Calculated properties

At the r²SCAN+rVV10 level, the (001) surface of Rb2Se5 [P212121] (ending in Rb over Se) shows a direction-averaged surface stress (tensile positive) of 0.2 N/m.
At the r2SCAN meta-GGA level, the (001) facet of MgGaN [P4/nmm] (Mg-terminated, with N beneath) shows a direction-averaged surface stress (tensile positive) of 3.0 N/m.
At the r2SCAN meta-GGA level, the (001) facet of Sm3Os [Pnma] (terminated by 2 Sm, with Sm beneath) shows a direction-averaged surface stress (tensile positive) of 1.3 N/m.
According to r²SCAN+rVV10, the (021) facet of ScSe5 [Cmcm] (terminated by a half-occupied layer of Se, with Se beneath) has a direction-averaged surface stress (tensile positive) of -0.6 N/m.
According to r²SCAN+rVV10, the (1110) facet of ordered Mg0.2Hg0.8Te [I-4m2] (MgHg4Te5-terminated, with MgHg4Te5 beneath) has a direction-averaged surface stress (tensile positive) of 0.3 N/m.
At the r2SCAN meta-GGA level, the (001) surface of SrAl4 [I4/mmm] (ending in half a plane of Sr over Al) shows a direction-averaged surface stress (tensile positive) of 2.3 N/m.
At the r2SCAN meta-GGA level, the (010) facet of Ca3Zn4In2 [C2/m] (Ca3Zn4In2-terminated, with Ca3Zn4In2 beneath) shows a direction-averaged surface stress (tensile positive) of 0.9 N/m.
According to r²SCAN+rVV10, the (110) facet of C14H8AgN5 [C2/c] (Ag-terminated, with N, H and N beneath) has a direction-averaged surface stress (tensile positive) of 0.3 N/m.
At the r2SCAN meta-GGA level, the (001) facet of ramsdellite TiO2 (O-terminated, with O and Ti beneath) shows a direction-averaged surface stress (tensile positive) of -0.5 N/m.
According to r2SCAN meta-GGA, the (001) facet of Sr3Pd2Sn4 [C2/m] (Sr-terminated, with Sn beneath) has a direction-averaged surface stress (tensile positive) of 1.9 N/m.
At the r2SCAN meta-GGA level, the (10-11) facet of Y6RuO12 [R-3] (O-terminated, with YO beneath) shows a direction-averaged surface stress (tensile positive) of -0.8 N/m.
At the r²SCAN+rVV10 level, the (210) surface of BaAg2Te2 [Pnma] (ending in 2 Ag over Ba) shows a direction-averaged surface stress (tensile positive) of 0.3 N/m.